DFT results

Formula  Symmetry  Functional  Voigt–Reuss–Hill shear modulus [GPa]  Hill-averaged Young's modulus [GPa]  c11 [GPa]  c12 [GPa]  c13 [GPa]  c33 [GPa]
Pt₅Zn₃  R-3m  MACE-MPA-0 (machine-learned potential)  60.31  164.3  280.6  139.9  158.6  314.5